SrCa3Ag2Pd2 in P-4m2
functional: r²SCAN
remark: doubtful
energy of mixing from SrCa3Pd4 and SrCa3Ag4 in the P4/mmm structure: -6.903 meV/atom